{"compound": "ZrNbVN3", "space_group": "Imm2", "system": "biaxial ε∥ = -0.8%, (001) plane", "method": "DFT-PBEsol", "electronic density of states near the Fermi level (within about 0.2 eV) [states/eV per atom]": 0.532, "spin polarization near the Fermi level [%]": 12.31, "maximum local spin moment [Bohr magnetons]": 0.403, "strain energy per atom [meV atom⁻¹]": 1.914, "average of the two in-plane principal stresses (tension taken as positive) [GPa]": -3.445}
{"compound": "Ti3MoSi4", "space_group": "Pm", "method": "OFR2", "electronic density of states near the Fermi level (within about 0.2 eV) [states/eV per atom]": 0.579}
{"compound": "HfMnCoPt", "space_group": "Pmmm", "system": "biaxial ε∥ = -1%, (001) plane", "method": "optB86b-vdW", "electronic density of states near the Fermi level (within about 0.2 eV) [states/eV per atom]": 0.630, "avg. Fermi velocity vF [10⁵ m/s]": 3.693, "spin polarization near the Fermi level [%]": -65.32, "maximum local spin moment [Bohr magnetons]": 3.031}
{"compound": "1T-PdTe2", "system": "biaxial ε∥ = +1.5%, (10-10) plane", "method": "r²SCAN+SOC", "electronic density of states near the Fermi level (within about 0.2 eV) [states/eV per atom]": 0.474, "avg. Fermi velocity vF [10⁵ m/s]": 5.775, "strain energy per atom [meV atom⁻¹]": 2.608, "average of the two in-plane principal stresses (tension taken as positive) [GPa]": 1.131}